DFT results

| Crystal | Case | Functional | Remark | Distance from the vacancy to the nearest O atom after relaxation [Å] | Distance from the vacancy to the nearest Hf atom after relaxation [Å] | Distance from the vacancy to the nearest Cu atom after relaxation [Å] | Relaxed nearest-neighbour distance from the displaced O to Zr [Å] | Distance from the moved O to the nearest O (after relaxation) [Å] | Relaxed nearest-neighbour distance from the displaced O to Hf [Å] |
|---|---|---|---|---|---|---|---|---|---|
| shorted FeCAP made of (001)-oriented Pca21 Hf$_{0.5}$Zr$_{0.5}$O$_{2}$ and Cu(111) electrodes | 8 cation planes thick, ordered alloy, fcc Cu strained to fit the film, abrupt single-domain model, polarization counted from cubic fluorite, polarized from bottom to top, with one O moved from the film's outermost layer into the electrode at the bottom interface, one per 79 Å², neutral cell | r2SCAN+rVV10 | not checked against measurements; the moved atom left the layer that it was put in | 2.37 | 2.00 | 1.54 | 2.12 | 2.44 | 2.31 |